EAM (force field) gives tetragonal AgAl₆Cu₄Ni in I4/mmm, #139 (remark: doubtful: it relaxed to a cell whose proportions differ from the given one's by over 8%) a highest Γ-point phonon frequency of the simulation cell of 291.0 cm^-1.
DFT (LDA) predicts that a neutral In vacancy (site 2 of 2) in YScInN3 in C2 (48-atom cell, from the pure elements) (remark: doubtful: it includes the strain energy of another functional's geometry) has a formation energy E_f of 4.89 eV.